With MACE-MPA-0 (machine-learned potential), we obtain for Mg2BeB2O6 in Pnn2 an atomic volume of 8.7 Å³ per atom.

With GGA-PBE, we obtain for BaFe$_2$PAs in I4mm, #107 an atomic volume of 19.0 Å³ per atom.